Simulation summary

r2SCAN+rVV10 gives orthorhombic KPaPdSe3 (Cmcm, orthorhombic) a mean electron effective mass of 12.00 electron masses.

r2SCAN+rVV10 gives Sn2SiS4 (P21/m) a mean electron effective mass of 0.43 electron masses.